formula & space group & case & functional & remark & result & observed \\
\hline
TiPb4Ba2O8 & I4/mmm, No. 139 & - & LAK & - & strong optical absorption onset E_onset at 10 μm⁻¹ 2.570 eV; optical reflectance for 589 nm light 24.04 %; real refractive index (589 nm) 2.895; Im(ñ) at 589 nm 0.273; real refractive index (193 nm) 1.729; Im(ñ) at 193 nm 1.495 & - \\
Ag6Au2Mn & P-1, No. 2 & +2% strain along the [100] axis, no transverse cell relaxation & r²SCAN & - & calculated band gap 0.00 eV & - \\
1T-hafnium(IV) sulfide & - & - & r2SCAN+D3(BJ) & - & bulk modulus B_0 40 GPa & bulk modulus 31.9 GPa \\
TiMo3W2PtAl & Pm & - & PBEsol & - & density of electronic states g(E) within roughly 0.2 eV on either side of the Fermi level 1.017 states/eV per atom & - \\
Ag2C2N2TeSe & P3m1, No. 156 & - & PBEsol & - & directional harmonic mean hole mass ⟨1/m_h*⟩⁻¹ 0.444 m₀ & - \\
Hg4CdSe3STe & C2221, No. 20 & (010) biaxial strain, ε_∥ = +2%, ε_⊥ = 0 & r²SCAN & - & strain energy per atom 7.398 meV atom⁻¹; avg. in-plane stress (+ = tension) 1.902 GPa & - \\
SnNiRhLaSb & P4/nmm, No. 129 & - & rMS-RPBEl & - & density of electronic states g(E) within roughly 0.2 eV on either side of the Fermi level 0.593 states/eV per atom & - \\
AuCuK2Cl6 & I4/mmm, No. 139 & ε_biax = +1.5% in the (001) plane & HSE06 & - & out-of-plane strain normal to (001) -0.588 % & - \\
Ag2BaSiS3Se & Cmc21, No. 36 & - & PBEsol & - & volume per atom 22.9 Å³/atom & - \\
Be2Br3I & Cm, No. 8 & cell parameters taken from Be2Cl3I & HSE06+D3 & - & calculated band gap 5.94 eV & - \\
Co2Zr2HfSc2 & P1, No. 1 & uniaxial strain ∥ [100]: -1% & PET-OMat-S (machine-learned potential) & - & volume per atom 19.4 Å³/atom & - \\
ZnPd3Dy2Si4 & P-4m2, No. 115 & - & MACE-MPA-0 (machine-learned potential) & without LO-TO splitting & top zone-centre optical mode 341 1/cm & - \\
Cu5Ru3Nb8 & P4mm, No. 99 & - & PBEsol & - & bulk modulus B_0 205 GPa & - \\
MnPt4Al5 & P4/mmm, No. 123 & - & PBEsol & - & density 11.55 g cm⁻³; mean NN distance 2.633 Å; lattice constant a 2.847 Å; c 17.21 Å; average Al-site bond length (12 nearest neighbors) 2.715 Å & - \\
InB3N3P & Imm2 & - & r2SCAN-L & doubtful: it includes the strain energy of another functional's geometry & E_form -0.29 eV per atom & - \\
Ag7Cu & Cmmm & - & HISS & - & volume per atom 17.1 Å³/atom & - \\